{"formula": "Bi6MgO8(SO4)2", "sg": "C2", "xc": "r2SCAN shifted to the HSE06 gap", "n(589 nm) at 5° from the a axis": 2.03, "nb(589 nm)": 2.10, "index of refraction at 589 nm almost perpendicular to the ab-plane": 2.15}
{"formula": "K2BaPa2O7", "sg": "#139", "xc": "r2SCAN shifted to the HSE06 gap", "refractive index perpendicular to the c axis at 589 nm": 1.86, "refractive index at 589 nm for light polarized along c": 1.91}
{"formula": "Rb4BeAs2", "sg": "#166", "xc": "r2SCAN+rVV10 shifted to the HSE06 gap", "refractive index perpendicular to the c axis at 589 nm": 2.36, "refractive index at 589 nm for light polarized along c": 2.81}
{"formula": "Rb3AcU2Te6", "sg": "#12", "xc": "r2SCAN+rVV10 shifted to the HSE06 gap", "nb(589 nm)": 2.26, "n(589 nm) at 3° from the a axis": 2.27, "index of refraction at 589 nm almost perpendicular to the ab-plane": 2.30}
{"formula": "Bi2O2Se", "sg": "#15", "xc": "r2SCAN+rVV10 shifted to the HSE06 gap", "nb(589 nm)": 3.59, "refractive index n at 589 nm for polarisation normal to (100)": 3.60, "refractive index at 589 nm for light polarized along c": 4.19}
{"formula": "PdAlCr4S8", "sg": "I-4m2", "xc": "r2SCAN shifted to the HSE06 gap", "refractive index perpendicular to the c axis at 589 nm": 3.63, "refractive index at 589 nm for light polarized along c": 3.75}
{"formula": "MgZnMnSiO6", "sg": "#64", "xc": "r2SCAN+U shifted to the HSE06 gap", "index of refraction along a at a wavelength of 589 nm": 1.97, "nb(589 nm)": 2.00, "refractive index at 589 nm for light polarized along c": 1.99}
{"formula": "BaCrUO6", "sg": "#5", "xc": "r2SCAN+U shifted to the HSE06 gap", "n(589 nm) at 24° from c": 1.96, "n(589 nm) at 25° from the a axis": 2.23, "nb(589 nm)": 2.27}